CaIn$_2$TiO$_6$ in R3 | r2SCAN | calculated smallest direct gap 3.417 eV
Pt$_6$CdAg$_3$ in Pm | PBEsol (remark: without LO-TO splitting) | highest phonon wavenumber at q = 0 (without LO–TO splitting) 213 cm-1
Cd3Mg2S4Te in R3m | r2SCAN | lowest q = 0 optical phonon frequency ν$_{opt}$ (minus sign if imaginary) 28.13 cm-1
CaAuH$_3$ in R3m | SG4 (remark: without LO-TO splitting) | highest phonon wavenumber at q = 0 (without LO–TO splitting) 1705 cm-1
Sn$_3$As$_4$ in I$\bar{4}$3d | HSE06 | mean atomic volume 27.5 Å³/atom
Ga$_2$BP$_3$ in P3m1, -2.25% biaxial strain in the (0001) plane | r2SCAN | mean atomic volume 16.7 Å³/atom
In$_3$BSb$_4$ in I$\bar{4}$2m | r2SCAN | E$_{form}$ -0.01 eV per atom
1T-platinum disulfide, +1.12% shear strain between [1-100] and [0001] | rev-vdW-DF2 | E$_{strain}$ 0.218 meV/atom | shear stress σ$_s$ 0.334 GPa
Rb$_2$H$_2$Te in C2/c, +0.8% biaxial strain in the (100) plane | PBEsol | calculated energy gap 3.03 eV
TaPdIn in Cmcm | MS0 | density of states N(E) averaged over approximately E$_F$ ± 0.2 eV 0.404 states/eV per atom
Ni$_3$SnN in Pm$\bar{3}$m, -3% biaxial strain in the (111) plane | HSE06 | mean atomic volume 11.3 Å³/atom
LaTiBiO$_6$ in P312 | PBEsol (remark: doubtful: two programs disagree under PBEsol) | harmonic average of the effective mass of holes over crystal directions 3.916 m_0
L12 CrPt$_3$ in Pm$\bar{3}$m, +1.5% biaxial strain in the (001) plane, other dimensions held | LDA | calculated energy gap 0.00 eV
copper indium telluride in Pmn2$_1$ | r2SCAN (remark: without LO-TO splitting) | highest phonon wavenumber at q = 0 (without LO–TO splitting) 186 cm-1
ScAgSe$_2$ in P2/m | PBEsol | bulk modulus B$_0$ 59 GPa
In$_2$Al$_2$AsSb$_3$ in Pmm2 | PET-OMat-S (machine-learned potential) | mean atomic volume 31.4 Å³/atom